Computed values

Formula, Space group, System, Theory, Remark, Specific surface energy [J/m²]
GaInPAs(010), "Cm, No. 8", 10.3 Å thick, GGA-PBE, -, 0.54
B2 AlRh(110), -, 4.2 Å thick, GGA-PBEsol, doubtful: it includes the strain energy of another functional's geometry, 2.38
Ga2InPAs2(100), "I-4m2, No. 119", 4.0 Å thick, GGA-PBE, doubtful: it includes the strain energy of another functional's geometry, 0.42
SnInAg(010), "Cm, No. 8", 6.4 Å thick, GGA-PBEsol, doubtful: it includes the strain energy of another functional's geometry, 0.67